crystal & case & method & remark & result \\
\hline
Ge-alloyed polar Pca2₁ Hf0.5Zr0.5O2 with Ge on 6.25% of cation sites & (001) film at +2% biaxial strain, one quasi-random Hf15Zr15Ge2O64 cell, single domain, axis 1 the long one and 3 along the polarization as counted from fluorite & r²SCAN+rVV10 & not checked against measurements & C44 79 GPa; C55 31 GPa; C66 78 GPa \\
gaseous PtMe3(OH) & name: hydroxotrimethylplatinum & PBE0-D3(BJ)//ωB97X-D3(BJ) & not checked against measurements & IE_v 8.60 eV; adiabatic ionisation energy to the rearranged cation 7.66 eV; VEA 0.37 eV; EA_ad (anion is a loosely bound fragment complex) 1.70 eV; E(neutral) − E(anion) at the optimised anion geometry (weakly bound fragments) 2.66 eV \\
amorphous SiO2 with 4.1 OH/nm² & reaction O-H* + MoO2Cl2 → O-MoO2Cl* + HCl at a full inhibitor layer of pinacolborane (bound by HBpin + H* → BC6H12O2* + H2; 2.8 per nm²), less one molecule per cell,, 1.45 nm² cell, gas at 10 Pa & transition-state theory on r²SCAN+rVV10 & not checked against measurements; one patch of a glass that a learned potential made; the slab has a lower form; with estimated vibrations & log10 of the site-normalised net rate (s⁻¹) at 250 °C, parallel reactions not considered -0.8; log10 of the site-normalised net rate (s⁻¹) at 400 °C, parallel reactions not considered -0.8; log10 of the site-normalised net rate (s⁻¹) at 550 °C, parallel reactions not considered -0.8 \\
an isolated pair of neutral Ne and Cl atoms & lowest electronic state found, spin-unrestricted & scalar-relativistic r²SCAN & - & expectation value of the total spin-squared operator S² at r = 0.4 Å 1.46; expectation value of the total spin-squared operator S² at r = 0.45 Å 0.75; expectation value of the total spin-squared operator S² at r = 0.5 Å 0.76; expectation value of the total spin-squared operator S² at r = 0.6 Å 0.76; expectation value of the total spin-squared operator S² at r = 0.7 Å 0.76; expectation value of the total spin-squared operator S² at r = 0.8 Å 0.76 \\